Computed values

We ran WC on TiCrO4 [Cmmm] (remark: doubtful: it includes the strain energy of another functional's geometry) and found that its formation energy from the elements is -2.57 eV/atom.
We ran MACE-MPA-0 (machine-learned potential) on CsCNO [Pnma] and found that its formation energy from the elements is -1.12 eV/atom.
We ran PET-OMat-S (machine-learned potential) on Mn3Ir [P63/mmc, no. 194] and found that its formation energy from the elements is -0.21 eV/atom.
When Lu3Pt3InSn2 [Amm2] is calculated with PBE, the formation energy from the elements is -1.00 eV/atom.
We ran r²SCAN+rVV10 on W2Re2S4Te3Se [Pm, no. 6] (remark: doubtful: it includes the strain energy of another functional's geometry) and found that its formation energy from the elements is -0.34 eV/atom.
We ran LDA on PtNiGeSi [Pmc21, no. 26] (remark: doubtful: it includes the strain energy of another functional's geometry) and found that its formation energy from the elements is -0.51 eV/atom.
When a 2D form of Hf2Pt2Se3STe4 is calculated with PET-OMAD-S (machine-learned potential), the formation energy from the elements is -0.66 eV/atom.
We ran PBE on Zn3STe2 [Cm] and found that its formation energy from the elements is -0.53 eV/atom.
We ran PET-OMat-S+D3(BJ) (machine-learned potential) on Mg3Zn3Te2Se4 [Cm, no. 8] and found that its formation energy from the elements is -0.80 eV/atom.
We ran PET-MAD-S 1.6 (machine-learned potential) on a 2D form of HfSe3 and found that its formation energy from the elements is -1.15 eV/atom.
When TlIn3S4 [I-42m, no. 121] is calculated with PET-OMat-S (machine-learned potential), the formation energy from the elements is -0.30 eV/atom.
We ran PET-OMat-S (machine-learned potential) on FeCoNi2 [Pmmm] and found that its formation energy from the elements is -0.04 eV/atom.
When a 2D form of AgSiF6 [P-1, no. 2] (1 layer) is calculated with PBE+D3 (remark: doubtful: it includes the strain energy of another functional's geometry), the formation energy from the elements is -2.24 eV/atom.
We ran PBEsol on RhNiAl2 [P4/mmm, no. 123] and found that its formation energy from the elements is -0.84 eV/atom.
We ran PET-OMat-S (machine-learned potential) on LaCu2Ge2 [I4/mmm, no. 139] and found that its formation energy from the elements is -0.57 eV/atom.
We ran PBEsol on Sn2SiGeS4Se4 [C2] and found that its formation energy from the elements is -0.36 eV/atom.
When Mg2SnZn3S3Se3 [P31m, no. 157] is calculated with PET-OMat-S (machine-learned potential), the formation energy from the elements is -0.78 eV/atom.
We ran r²SCAN on ordered Sr0.125Ca0.875 [P-6m2, no. 187] and found that its formation energy from the elements is 0.01 eV/atom.
We ran PET-OMat-S (machine-learned potential) on ordered Si0.5Ge0.5C [Cm, no. 8] and found that its formation energy from the elements is 0.06 eV/atom.
When Pt6SiGe2 [P-6, no. 174] is calculated with SevenNet-0 (machine-learned potential), the formation energy from the elements is -0.44 eV/atom.
We ran PET-OMAD-S (machine-learned potential) on ScTaC2 [R-3m, no. 166] and found that its formation energy from the elements is -0.76 eV/atom.
We ran PBEsol on GaAlO3 [R-3, no. 148] and found that its formation energy from the elements is -2.51 eV/atom.
We ran PET-MAD-S 1.6 (machine-learned potential) on AgAuCu2Al8 [C222, no. 21] and found that its formation energy from the elements is -0.09 eV/atom.
When Ag2In2Te3Se [Fmm2, no. 42] is calculated with MACE-MPA-0 (machine-learned potential), the formation energy from the elements is -0.34 eV/atom.